{"compound": "AlOs", "system": "(110)-oriented slab, about 11 Å thick, with Fe for the outermost Os", "method": "DFT-PBEsol", "magnetic moment [μB/atom]": 0.5}